Computed values

two-atom system of uncharged Os and Ir in free space, lowest-lying state found, unrestricted orbitals / scalar-relativistic ωB97M-V (remark: unlike r2SCAN's) / number of unpaired electrons (n_α − n_β) at r = 1.2 Å 1 / number of unpaired electrons (n_α − n_β) at r = 1.8 Å 1
monoclinic ZrO2 [P21/c], Si on Zr's site next to Ti on Zr's site, charge 0 / r2SCAN meta-GGA / Bader effective charge of an individual Zr atom at a distance of 4.3 Å from the defect center 2.66 e / Bader effective charge of an individual O atom at a distance of 4.4 Å from the defect center -1.29 e
hexagonal ZnO (zinc monoxide) [P6₃mc], hexagonal wurtzite, one-dimensional strain perpendicular to (0001), lateral cell dimensions kept constant / r2SCAN meta-GGA / σ_true at 15% tensile strain 23.5 GPa / σ_true at 18% tensile strain 13.3 GPa
the reaction Mo((CH3)3CN)2Cl2* → Mo((CH3)3CN)2Cl* + Cl* on Mo(110) precovered with 6.8 Cl per nm², 1.75 nm² cell / optB88-vdW//rev-vdW-DF2 (remark: the same calculation in rev-vdW-DF2 missed its lab check on clean surfaces' barriers; an earlier saddle may be higher; the clean surface's value is doubtful) / ΔΔE_TS (covered − clean, each vs. gas phase) 3.57 eV